## V4C2InSn (P-6m2, no. 187), in the unit cell of V4C2SnGe
r2SCAN meta-GGA results
incompressibility: 204 GPa

## Co5Ni7 (Cmmm, no. 65)
DFT (PBEsol) results
incompressibility: 237 GPa

## MgSn4N5 (Immm, no. 71)
r2SCAN meta-GGA results
incompressibility: 142 GPa

## V2WMn2 (R-3m, no. 166)
DFT (PBEsol) results
incompressibility: 264 GPa

## Au3TeSe3Br (R3m, no. 160)
PET-OMat-S (machine-learned potential) results
incompressibility: 16 GPa

## Ir7Ni3 (C2/m)
SevenNet-0 (machine-learned potential) results
incompressibility: 305 GPa

## YIn3AlN5 (R3m, no. 160)
DFT (PBEsol) results
incompressibility: 137 GPa

## CoNi4Cu3 (Cmm2, no. 35)
EAM (force field) results
incompressibility: 157 GPa

## Ba3La6CoIr2 (P-31m, no. 162)
DFT (PBEsol) results
incompressibility: 23 GPa

## LiCu3 (Pm-3m)
PET-MAD-S 1.6 (machine-learned potential) results
incompressibility: 100 GPa

## TaCu2 (Fd-3m, no. 227)
r2SCAN meta-GGA results
incompressibility: 191 GPa

## Zr4CuNi (I422, no. 97)
PET-OMat-S (machine-learned potential) results
incompressibility: 114 GPa

## CaCd2S3 (C2/m, no. 12), in the unit cell of CaMg2S3
HSE06 hybrid DFT results
incompressibility: 107 GPa

## Lu3GaO (Pm-3m, no. 221)
r2SCAN meta-GGA results
incompressibility: 99 GPa

## In4C2SSe (I-4, no. 82)
r2SCAN meta-GGA results
incompressibility: 84 GPa

## TiNbNi2Zn2 (P-3m1, no. 164)
SevenNet-l3i5 (machine-learned potential) results
incompressibility: 159 GPa